Simulation summary

a 6-atom Ru cluster on bare monoclinic WO3(001), unreacted with the surface | HSE06+D3(BJ)//r2SCAN+rVV10 (remark: the same calculation in r2SCAN+rVV10 missed its lab check; may include a change of the surface itself; the program warned about an electronic state; the flat form isn't level) | energy of the non-flat (heaped or upright) geometry referenced to the flat-lying geometry -2.54 eV
adsorbed rhenium cluster of 3 atoms on clean TiC(100), before reaction with the surface | PBEsol (remark: the same calculation in r2SCAN+rVV10 missed its lab check) | energy of the non-flat (heaped or upright) geometry referenced to the flat-lying geometry 2.39 eV
Zn_2 on TiN(111):O, with O in all sites of the next N layer, before reaction with the surface | RPBE (remark: the same calculation in r2SCAN+rVV10 missed its lab check; an idealized termination) | energy of the non-flat (heaped or upright) geometry referenced to the flat-lying geometry -0.11 eV
Mg_2 cluster on a 1T-PtSe₂ monolayer, before reaction with the surface | r2SCAN+rVV10 (remark: this method missed its lab check) | energy of the non-flat (heaped or upright) geometry referenced to the flat-lying geometry 0.44 eV
Nb_5 on clean Ta-terminated θ-TaN(0001), before reaction with the surface | PBEsol (remark: the same calculation in r2SCAN+rVV10 missed its lab check) | energy of the non-flat (heaped or upright) geometry referenced to the flat-lying geometry 1.33 eV
cluster of 4 Ti atoms on the clean rutile TiO₂(110) surface, before reaction with the surface | PBEsol (remark: the same calculation in r2SCAN+rVV10 missed its lab check; a larger cell may hold a lower, longer shape; rests on an intact structure that is metastable against reacting with the surface; its magnetic state differs between methods; depends on the slab's thickness) | energy of the non-flat (heaped or upright) geometry referenced to the flat-lying geometry 2.12 eV
5-atom Nb cluster on clean Ge(100), p(2×2) asymmetric-dimer reconstruction, before reaction with the surface | PBEsol (remark: the same calculation in r2SCAN+rVV10 missed its lab check; may include a change of the surface itself; an atom lies within the surface; rests on an intact structure that is metastable against reacting with the surface; the flat form isn't level) | energy of the non-flat (heaped or upright) geometry referenced to the flat-lying geometry -1.72 eV
a 5-atom Bi cluster on bare β-Si3N4(0001), unreacted with the surface | r2SCAN+rVV10 (remark: this method missed its lab check; the surface is metastable, as it has a lower form) | energy of the non-flat (heaped or upright) geometry referenced to the flat-lying geometry 0.47 eV
cluster of 5 Re atoms on Rh(111), before reaction with the surface | r2SCAN+rVV10 (remark: this method missed its lab check; the slab's magnetism may be an artefact) | energy of the non-flat (heaped or upright) geometry referenced to the flat-lying geometry 0.29 eV
adsorbed magnesium cluster of 3 atoms on clean RuO₂(110), before reaction with the surface | r2SCAN+rVV10 (remark: this method missed its lab check; rests on an intact structure that is metastable against reacting with the surface; the slab's magnetism may be an artefact) | energy of the non-flat (heaped or upright) geometry referenced to the flat-lying geometry 2.34 eV
Sn_3/ML-MoTe₂ (ML = monolayer), before reaction with the surface | PBEsol (remark: the same calculation in r2SCAN+rVV10 missed its lab check) | energy of the non-flat (heaped or upright) geometry referenced to the flat-lying geometry 0.20 eV
cluster of 5 Sb atoms on Ag(111), before reaction with the surface | r2SCAN+rVV10 (remark: this method missed its lab check) | energy of the non-flat (heaped or upright) geometry referenced to the flat-lying geometry 0.92 eV
adsorbed rhenium cluster of 2 atoms on clean TaC(100), before reaction with the surface | r2SCAN+rVV10 (remark: this method missed its lab check) | energy of the non-flat (heaped or upright) geometry referenced to the flat-lying geometry 3.27 eV
supported 3-atom Ru cluster on hydroxylated m-HfO₂(1̄11) bearing 2.3 terminal and 2.3 bridging OH groups per square nanometre, before reaction with the surface | PBEsol (remark: the same calculation in r2SCAN+rVV10 missed its lab check; rests on an intact structure that is metastable against reacting with the surface) | energy of the non-flat (heaped or upright) geometry referenced to the flat-lying geometry 0.15 eV
3-atom Co cluster adsorbed on Si(111) whose top Si atoms each carry one CH₃, before reaction with the surface | r2SCAN+rVV10 (remark: this method missed its lab check; may include a change of the surface itself; an atom lies within the surface; the lowest form lies wholly beneath the top layer; the two forms lie at unlike depths, so it's no preference of shape; the flat form isn't level) | energy of the non-flat (heaped or upright) geometry referenced to the flat-lying geometry 3.22 eV
Bi_4 cluster on a 1T-SnS₂ monolayer, before reaction with the surface | rev-vdW-DF2 (remark: the same calculation in r2SCAN+rVV10 missed its lab check) | energy of the non-flat (heaped or upright) geometry referenced to the flat-lying geometry -0.92 eV